Computed values

With r2SCAN meta-GGA, we obtain for Cl trapped at a vacancy of N in TaN [P6̄m2] (Cl next to 6 Ta and 8 N) a d_min(Cl-Ta) of 2.34 Å, a d_min(Cl-N) of 2.91 Å and a distance from Cl to the nearest ideal N lattice site (vacant) of 0.00 Å.